{"compound": "gaseous PtF4", "system": "name: platinum tetrafluoride", "method": "G0W0@ωB97X-D3(BJ)//ωB97X-D3(BJ)", "remark": "not checked against measurements", "E_B of occupied level 7 (numbered from the HOMO, degenerate levels grouped) [eV]": 14.5, "E_B of occupied level 8 (numbered from the HOMO, degenerate levels grouped) [eV]": 15.3, "E_B of occupied level 9 (numbered from the HOMO, degenerate levels grouped) [eV]": 15.5, "E_B of occupied level 10 (numbered from the HOMO, degenerate levels grouped) [eV]": 15.8, "E_B of occupied level 11 (numbered from the HOMO, degenerate levels grouped) [eV]": 16.3, "E_B of occupied level 12 (numbered from the HOMO, degenerate levels grouped) [eV]": 16.9}
{"compound": "gaseous GeH2MeCl", "system": "name: chloro(methyl)germane", "method": "G0W0@ωB97X-D3(BJ)//ωB97X-D3(BJ)", "E_B of occupied level 7 (numbered from the HOMO, degenerate levels grouped) [eV]": 18.2}
{"compound": "gaseous RuMe3", "system": "name: trimethylruthenium", "method": "G0W0@ωB97X-D3(BJ)//ωB97X-D3(BJ)", "remark": "not checked against measurements", "E_B of occupied level 7 (numbered from the HOMO, degenerate levels grouped) [eV]": 10.7, "E_B of occupied level 8 (numbered from the HOMO, degenerate levels grouped) [eV]": 13.4, "E_B of occupied level 9 (numbered from the HOMO, degenerate levels grouped) [eV]": 13.6, "E_B of occupied level 10 (numbered from the HOMO, degenerate levels grouped) [eV]": 14.0, "E_B of occupied level 11 (numbered from the HOMO, degenerate levels grouped) [eV]": 14.0, "E_B of occupied level 12 (numbered from the HOMO, degenerate levels grouped) [eV]": 21.5}
{"compound": "gaseous CH2NH2", "system": "name: aminomethyl radical", "method": "G0W0@ωB97X-D3(BJ)//ωB97X-D3(BJ)", "remark": "not checked against measurements", "E_B of occupied level 7 (numbered from the HOMO, degenerate levels grouped) [eV]": 15.9, "E_B of occupied level 8 (numbered from the HOMO, degenerate levels grouped) [eV]": 18.0, "E_B of occupied level 9 (numbered from the HOMO, degenerate levels grouped) [eV]": 20.9, "E_B of occupied level 10 (numbered from the HOMO, degenerate levels grouped) [eV]": 21.6, "E_B of occupied level 11 (numbered from the HOMO, degenerate levels grouped) [eV]": 28.5}
{"compound": "gaseous AsEt", "system": "name: ethylarsenic", "method": "G0W0@ωB97X-D3(BJ)//ωB97X-D3(BJ)", "remark": "not checked against measurements", "E_B of occupied level 7 (numbered from the HOMO, degenerate levels grouped) [eV]": 14.8, "E_B of occupied level 8 (numbered from the HOMO, degenerate levels grouped) [eV]": 15.7, "E_B of occupied level 9 (numbered from the HOMO, degenerate levels grouped) [eV]": 16.8, "E_B of occupied level 10 (numbered from the HOMO, degenerate levels grouped) [eV]": 18.3, "E_B of occupied level 11 (numbered from the HOMO, degenerate levels grouped) [eV]": 20.8, "E_B of occupied level 12 (numbered from the HOMO, degenerate levels grouped) [eV]": 21.0}
{"compound": "gaseous Cu(acac)(NH3)", "system": "name: (acetylacetonato)(ammine)copper", "method": "G0W0@ωB97X-D3(BJ)//ωB97X-D3(BJ)", "remark": "not checked against measurements", "E_B of occupied level 7 (numbered from the HOMO, degenerate levels grouped) [eV]": 11.7, "E_B of occupied level 8 (numbered from the HOMO, degenerate levels grouped) [eV]": 12.3, "E_B of occupied level 9 (numbered from the HOMO, degenerate levels grouped) [eV]": 13.0, "E_B of occupied level 10 (numbered from the HOMO, degenerate levels grouped) [eV]": 13.0, "E_B of occupied level 11 (numbered from the HOMO, degenerate levels grouped) [eV]": 13.7, "E_B of occupied level 12 (numbered from the HOMO, degenerate levels grouped) [eV]": 13.8}
{"compound": "gaseous SbBr", "system": "name: antimony monobromide", "method": "G0W0@ωB97X-D3(BJ)//ωB97X-D3(BJ)", "remark": "not checked against measurements", "E_B of occupied level 7 (numbered from the HOMO, degenerate levels grouped) [eV]": 24.1}
{"compound": "gaseous Mo(C2H4)(CO)4", "system": "name: tetracarbonyl(ethylene)molybdenum", "method": "G0W0@ωB97X-D3(BJ)//ωB97X-D3(BJ)", "remark": "not checked against measurements", "E_B of occupied level 7 (numbered from the HOMO, degenerate levels grouped) [eV]": 14.3, "E_B of occupied level 8 (numbered from the HOMO, degenerate levels grouped) [eV]": 14.8, "E_B of occupied level 9 (numbered from the HOMO, degenerate levels grouped) [eV]": 15.1, "E_B of occupied level 10 (numbered from the HOMO, degenerate levels grouped) [eV]": 15.3, "E_B of occupied level 11 (numbered from the HOMO, degenerate levels grouped) [eV]": 15.8, "E_B of occupied level 12 (numbered from the HOMO, degenerate levels grouped) [eV]": 16.6}
{"compound": "gaseous WCl3", "system": "name: tungsten trichloride", "method": "G0W0@ωB97X-D3(BJ)//ωB97X-D3(BJ)", "remark": "not checked against measurements", "E_B of occupied level 7 (numbered from the HOMO, degenerate levels grouped) [eV]": 13.9, "E_B of occupied level 8 (numbered from the HOMO, degenerate levels grouped) [eV]": 14.5, "E_B of occupied level 9 (numbered from the HOMO, degenerate levels grouped) [eV]": 25.1, "E_B of occupied level 10 (numbered from the HOMO, degenerate levels grouped) [eV]": 25.4}
{"compound": "gaseous RuCl(NH2)", "system": "name: amidochlororuthenium", "method": "G0W0@ωB97X-D3(BJ)//ωB97X-D3(BJ)", "remark": "not checked against measurements", "E_B of occupied level 7 (numbered from the HOMO, degenerate levels grouped) [eV]": 11.1, "E_B of occupied level 8 (numbered from the HOMO, degenerate levels grouped) [eV]": 11.2, "E_B of occupied level 9 (numbered from the HOMO, degenerate levels grouped) [eV]": 11.6, "E_B of occupied level 10 (numbered from the HOMO, degenerate levels grouped) [eV]": 12.0, "E_B of occupied level 11 (numbered from the HOMO, degenerate levels grouped) [eV]": 12.0, "E_B of occupied level 12 (numbered from the HOMO, degenerate levels grouped) [eV]": 12.6}
{"compound": "gaseous ReO3H", "system": "name: hydridotrioxorhenium", "method": "G0W0@ωB97X-D3(BJ)//ωB97X-D3(BJ)", "remark": "not checked against measurements", "E_B of occupied level 7 (numbered from the HOMO, degenerate levels grouped) [eV]": 29.7, "E_B of occupied level 8 (numbered from the HOMO, degenerate levels grouped) [eV]": 30.4}
{"compound": "gaseous BF3(OH2)", "system": "name: aquatrifluoroboron", "method": "G0W0@ωB97X-D3(BJ)//ωB97X-D3(BJ)", "E_B of occupied level 7 (numbered from the HOMO, degenerate levels grouped) [eV]": 18.8}
{"compound": "gaseous AlMe(OSiMe3)", "system": "name: methyl(trimethylsiloxo)aluminium", "method": "G0W0@ωB97X-D3(BJ)//ωB97X-D3(BJ)", "remark": "not checked against measurements", "E_B of occupied level 7 (numbered from the HOMO, degenerate levels grouped) [eV]": 13.5, "E_B of occupied level 8 (numbered from the HOMO, degenerate levels grouped) [eV]": 13.9, "E_B of occupied level 9 (numbered from the HOMO, degenerate levels grouped) [eV]": 14.3, "E_B of occupied level 10 (numbered from the HOMO, degenerate levels grouped) [eV]": 14.6, "E_B of occupied level 11 (numbered from the HOMO, degenerate levels grouped) [eV]": 16.9, "E_B of occupied level 12 (numbered from the HOMO, degenerate levels grouped) [eV]": 22.0}
{"compound": "gaseous Co(EtCp)", "system": "name: (ethylcyclopentadienyl)cobalt", "method": "G0W0@ωB97X-D3(BJ)//ωB97X-D3(BJ)", "remark": "not checked against measurements", "E_B of occupied level 7 (numbered from the HOMO, degenerate levels grouped) [eV]": 8.7, "E_B of occupied level 8 (numbered from the HOMO, degenerate levels grouped) [eV]": 9.9, "E_B of occupied level 9 (numbered from the HOMO, degenerate levels grouped) [eV]": 11.8, "E_B of occupied level 10 (numbered from the HOMO, degenerate levels grouped) [eV]": 12.0, "E_B of occupied level 11 (numbered from the HOMO, degenerate levels grouped) [eV]": 12.4, "E_B of occupied level 12 (numbered from the HOMO, degenerate levels grouped) [eV]": 12.8}
{"compound": "gaseous TaCl2Br2", "system": "name: dibromodichlorotantalum", "method": "G0W0@ωB97X-D3(BJ)//ωB97X-D3(BJ)", "remark": "not checked against measurements", "E_B of occupied level 7 (numbered from the HOMO, degenerate levels grouped) [eV]": 12.6, "E_B of occupied level 8 (numbered from the HOMO, degenerate levels grouped) [eV]": 12.9, "E_B of occupied level 9 (numbered from the HOMO, degenerate levels grouped) [eV]": 13.0, "E_B of occupied level 10 (numbered from the HOMO, degenerate levels grouped) [eV]": 13.3, "E_B of occupied level 11 (numbered from the HOMO, degenerate levels grouped) [eV]": 13.8, "E_B of occupied level 12 (numbered from the HOMO, degenerate levels grouped) [eV]": 14.3}
{"compound": "gaseous Ru(CO)3(tBu-dad)", "system": "name: tricarbonyl(1,4-di-tert-butyl-1,4-diazabutadiene)ruthenium", "method": "G0W0@ωB97X-D3(BJ)//ωB97X-D3(BJ)", "remark": "not checked against measurements", "E_B of occupied level 7 (numbered from the HOMO, degenerate levels grouped) [eV]": 11.8, "E_B of occupied level 8 (numbered from the HOMO, degenerate levels grouped) [eV]": 12.2, "E_B of occupied level 9 (numbered from the HOMO, degenerate levels grouped) [eV]": 12.8, "E_B of occupied level 10 (numbered from the HOMO, degenerate levels grouped) [eV]": 13.2, "E_B of occupied level 11 (numbered from the HOMO, degenerate levels grouped) [eV]": 13.2, "E_B of occupied level 12 (numbered from the HOMO, degenerate levels grouped) [eV]": 13.6}
{"compound": "gaseous AlMe2(NMe3)", "system": "name: dimethyl(trimethylamine)aluminium", "method": "G0W0@ωB97X-D3(BJ)//ωB97X-D3(BJ)", "remark": "not checked against measurements", "E_B of occupied level 7 (numbered from the HOMO, degenerate levels grouped) [eV]": 12.7, "E_B of occupied level 8 (numbered from the HOMO, degenerate levels grouped) [eV]": 13.0, "E_B of occupied level 9 (numbered from the HOMO, degenerate levels grouped) [eV]": 13.2, "E_B of occupied level 10 (numbered from the HOMO, degenerate levels grouped) [eV]": 13.9, "E_B of occupied level 11 (numbered from the HOMO, degenerate levels grouped) [eV]": 14.2, "E_B of occupied level 12 (numbered from the HOMO, degenerate levels grouped) [eV]": 15.1}
{"compound": "gaseous BH(OMe)", "system": "name: hydrido(methoxo)boron", "method": "G0W0@ωB97X-D3(BJ)//ωB97X-D3(BJ)", "remark": "not checked against measurements", "E_B of occupied level 7 (numbered from the HOMO, degenerate levels grouped) [eV]": 16.5, "E_B of occupied level 8 (numbered from the HOMO, degenerate levels grouped) [eV]": 16.6, "E_B of occupied level 9 (numbered from the HOMO, degenerate levels grouped) [eV]": 18.4, "E_B of occupied level 10 (numbered from the HOMO, degenerate levels grouped) [eV]": 23.6, "E_B of occupied level 11 (numbered from the HOMO, degenerate levels grouped) [eV]": 32.5}
{"compound": "gaseous CoMe(CO)3", "system": "name: tricarbonyl(methyl)cobalt", "method": "G0W0@ωB97X-D3(BJ)//ωB97X-D3(BJ)", "remark": "not checked against measurements; a ground state's spin is unsure", "E_B of occupied level 7 (numbered from the HOMO, degenerate levels grouped) [eV]": 13.7, "E_B of occupied level 8 (numbered from the HOMO, degenerate levels grouped) [eV]": 15.1, "E_B of occupied level 9 (numbered from the HOMO, degenerate levels grouped) [eV]": 15.1, "E_B of occupied level 10 (numbered from the HOMO, degenerate levels grouped) [eV]": 16.2, "E_B of occupied level 11 (numbered from the HOMO, degenerate levels grouped) [eV]": 16.6, "E_B of occupied level 12 (numbered from the HOMO, degenerate levels grouped) [eV]": 16.8}
{"compound": "gaseous SeOF4", "system": "name: tetrafluorooxoselenium", "method": "G0W0@ωB97X-D3(BJ)//ωB97X-D3(BJ)", "E_B of occupied level 7 (numbered from the HOMO, degenerate levels grouped) [eV]": 18.8, "E_B of occupied level 8 (numbered from the HOMO, degenerate levels grouped) [eV]": 19.4}
{"compound": "gaseous Hf(OMe)4(PMe3)", "system": "name: tetramethoxo(trimethylphosphine)hafnium", "method": "G0W0@ωB97X-D3(BJ)//ωB97X-D3(BJ)", "remark": "not checked against measurements", "E_B of occupied level 7 (numbered from the HOMO, degenerate levels grouped) [eV]": 13.9, "E_B of occupied level 8 (numbered from the HOMO, degenerate levels grouped) [eV]": 14.3, "E_B of occupied level 9 (numbered from the HOMO, degenerate levels grouped) [eV]": 14.3, "E_B of occupied level 10 (numbered from the HOMO, degenerate levels grouped) [eV]": 14.7, "E_B of occupied level 11 (numbered from the HOMO, degenerate levels grouped) [eV]": 14.8, "E_B of occupied level 12 (numbered from the HOMO, degenerate levels grouped) [eV]": 14.9}
{"compound": "gaseous SiMe3(CF3)", "system": "name: trimethyl(trifluoromethyl)silane", "method": "G0W0@ωB97X-D3(BJ)//ωB97X-D3(BJ)", "E_B of occupied level 7 (numbered from the HOMO, degenerate levels grouped) [eV]": 14.9, "E_B of occupied level 8 (numbered from the HOMO, degenerate levels grouped) [eV]": 15.3, "E_B of occupied level 9 (numbered from the HOMO, degenerate levels grouped) [eV]": 15.9, "E_B of occupied level 10 (numbered from the HOMO, degenerate levels grouped) [eV]": 16.3, "E_B of occupied level 11 (numbered from the HOMO, degenerate levels grouped) [eV]": 19.3, "E_B of occupied level 12 (numbered from the HOMO, degenerate levels grouped) [eV]": 19.4}
{"compound": "gaseous IrCl(PF3)", "system": "name: chloro(trifluorophosphine)iridium", "method": "G0W0@ωB97X-D3(BJ)//ωB97X-D3(BJ)", "remark": "not checked against measurements", "E_B of occupied level 7 (numbered from the HOMO, degenerate levels grouped) [eV]": 11.9, "E_B of occupied level 8 (numbered from the HOMO, degenerate levels grouped) [eV]": 12.0, "E_B of occupied level 9 (numbered from the HOMO, degenerate levels grouped) [eV]": 12.4, "E_B of occupied level 10 (numbered from the HOMO, degenerate levels grouped) [eV]": 15.3, "E_B of occupied level 11 (numbered from the HOMO, degenerate levels grouped) [eV]": 16.5, "E_B of occupied level 12 (numbered from the HOMO, degenerate levels grouped) [eV]": 16.9}
{"compound": "gaseous SbClBr", "system": "name: bromochloroantimony", "method": "G0W0@ωB97X-D3(BJ)//ωB97X-D3(BJ)", "remark": "not checked against measurements", "E_B of occupied level 7 (numbered from the HOMO, degenerate levels grouped) [eV]": 12.1, "E_B of occupied level 8 (numbered from the HOMO, degenerate levels grouped) [eV]": 12.6, "E_B of occupied level 9 (numbered from the HOMO, degenerate levels grouped) [eV]": 13.3, "E_B of occupied level 10 (numbered from the HOMO, degenerate levels grouped) [eV]": 17.3, "E_B of occupied level 11 (numbered from the HOMO, degenerate levels grouped) [eV]": 18.2, "E_B of occupied level 12 (numbered from the HOMO, degenerate levels grouped) [eV]": 24.2}
{"compound": "gaseous MoO2(OMe)", "system": "name: methoxodioxomolybdenum", "method": "G0W0@ωB97X-D3(BJ)//ωB97X-D3(BJ)", "remark": "not checked against measurements", "E_B of occupied level 7 (numbered from the HOMO, degenerate levels grouped) [eV]": 13.5, "E_B of occupied level 8 (numbered from the HOMO, degenerate levels grouped) [eV]": 14.1, "E_B of occupied level 9 (numbered from the HOMO, degenerate levels grouped) [eV]": 14.3, "E_B of occupied level 10 (numbered from the HOMO, degenerate levels grouped) [eV]": 16.4, "E_B of occupied level 11 (numbered from the HOMO, degenerate levels grouped) [eV]": 16.9, "E_B of occupied level 12 (numbered from the HOMO, degenerate levels grouped) [eV]": 23.0}
{"compound": "gaseous BH2(OMe)", "system": "name: methoxyborane", "method": "G0W0@ωB97X-D3(BJ)//ωB97X-D3(BJ)", "E_B of occupied level 7 (numbered from the HOMO, degenerate levels grouped) [eV]": 18.4}
{"compound": "gaseous HfF(NMe2)3", "system": "name: tris(dimethylamido)fluorohafnium", "method": "G0W0@ωB97X-D3(BJ)//ωB97X-D3(BJ)", "remark": "not checked against measurements", "E_B of occupied level 7 (numbered from the HOMO, degenerate levels grouped) [eV]": 13.9, "E_B of occupied level 8 (numbered from the HOMO, degenerate levels grouped) [eV]": 14.1, "E_B of occupied level 9 (numbered from the HOMO, degenerate levels grouped) [eV]": 15.1, "E_B of occupied level 10 (numbered from the HOMO, degenerate levels grouped) [eV]": 15.5, "E_B of occupied level 11 (numbered from the HOMO, degenerate levels grouped) [eV]": 16.0, "E_B of occupied level 12 (numbered from the HOMO, degenerate levels grouped) [eV]": 19.9}
{"compound": "gaseous H2CN", "system": "name: methaniminyl radical", "method": "G0W0@ωB97X-D3(BJ)//ωB97X-D3(BJ)", "remark": "not checked against measurements", "E_B of occupied level 7 (numbered from the HOMO, degenerate levels grouped) [eV]": 17.4, "E_B of occupied level 8 (numbered from the HOMO, degenerate levels grouped) [eV]": 20.0, "E_B of occupied level 9 (numbered from the HOMO, degenerate levels grouped) [eV]": 20.6, "E_B of occupied level 10 (numbered from the HOMO, degenerate levels grouped) [eV]": 28.0, "E_B of occupied level 11 (numbered from the HOMO, degenerate levels grouped) [eV]": 29.1}
{"compound": "gaseous Rh(EtCp)(C2H4)", "system": "name: (ethylcyclopentadienyl)(ethylene)rhodium", "method": "G0W0@ωB97X-D3(BJ)//ωB97X-D3(BJ)", "remark": "not checked against measurements", "E_B of occupied level 7 (numbered from the HOMO, degenerate levels grouped) [eV]": 12.2, "E_B of occupied level 8 (numbered from the HOMO, degenerate levels grouped) [eV]": 12.4, "E_B of occupied level 9 (numbered from the HOMO, degenerate levels grouped) [eV]": 12.8, "E_B of occupied level 10 (numbered from the HOMO, degenerate levels grouped) [eV]": 13.3, "E_B of occupied level 11 (numbered from the HOMO, degenerate levels grouped) [eV]": 13.6, "E_B of occupied level 12 (numbered from the HOMO, degenerate levels grouped) [eV]": 14.1}
{"compound": "gaseous BMe(OH)2", "system": "name: dihydroxy(methyl)borane", "method": "G0W0@ωB97X-D3(BJ)//ωB97X-D3(BJ)", "E_B of occupied level 7 (numbered from the HOMO, degenerate levels grouped) [eV]": 15.4, "E_B of occupied level 8 (numbered from the HOMO, degenerate levels grouped) [eV]": 18.4, "E_B of occupied level 9 (numbered from the HOMO, degenerate levels grouped) [eV]": 19.3}
{"compound": "gaseous CHBrI", "system": "name: bromoiodomethyl radical", "method": "G0W0@ωB97X-D3(BJ)//ωB97X-D3(BJ)", "remark": "not checked against measurements", "E_B of occupied level 7 (numbered from the HOMO, degenerate levels grouped) [eV]": 13.6, "E_B of occupied level 8 (numbered from the HOMO, degenerate levels grouped) [eV]": 13.9, "E_B of occupied level 9 (numbered from the HOMO, degenerate levels grouped) [eV]": 15.1, "E_B of occupied level 10 (numbered from the HOMO, degenerate levels grouped) [eV]": 15.4, "E_B of occupied level 11 (numbered from the HOMO, degenerate levels grouped) [eV]": 19.4, "E_B of occupied level 12 (numbered from the HOMO, degenerate levels grouped) [eV]": 20.0}
{"compound": "gaseous WCp", "system": "name: (cyclopentadienyl)tungsten", "method": "G0W0@ωB97X-D3(BJ)//ωB97X-D3(BJ)", "remark": "not checked against measurements; a ground state's spin is unsure; a structure keeps a stray imaginary mode", "E_B of occupied level 7 (numbered from the HOMO, degenerate levels grouped) [eV]": 10.1, "E_B of occupied level 8 (numbered from the HOMO, degenerate levels grouped) [eV]": 13.4, "E_B of occupied level 9 (numbered from the HOMO, degenerate levels grouped) [eV]": 13.5, "E_B of occupied level 10 (numbered from the HOMO, degenerate levels grouped) [eV]": 13.6, "E_B of occupied level 11 (numbered from the HOMO, degenerate levels grouped) [eV]": 13.8, "E_B of occupied level 12 (numbered from the HOMO, degenerate levels grouped) [eV]": 14.3}